First-principles data

ordered Hf0.5Ti0.5O2 [Pmn21] (+1.5% uniaxial strain along [010]) was studied in DFT (PBEsol), where its d_max from Hf to its first coordination shell equals 2.071 Å and its avg. transverse strain εT equals -0.645 %.